InGa3S4, sheet; DFT (LDA) (remark: doubtful: it includes the strain energy of another functional's geometry); E_mix (reference: GaS and InS sheets of the same type) 17.47 meV/atom